A surface Ir atom (bonded to 9 Ir, and to C of the adsorbate; 1.1 Å below the adsorbate-free surface's top heavy atom) beside the adsorbed product of the step Ru(EtCp)2 → C14H17Ru* + H* (Ru(EtCp)2 dissociates at a C-H bond of an ethyl's CH3) on Ir(111)-(2×2) with 0.25 ML of O in fcc sites (coverage 0.98 × 10¹⁴ cm⁻²) was studied in r2SCAN+rVV10 (remark: the product may have lower forms), where its lower end of the Ir–Ir bond-length range equals 2.69 Å, its upper end of the Ir–Ir bond-length range equals 2.79 Å and its Ir(surface)-C(adsorbate) bond distance equals 2.11 Å.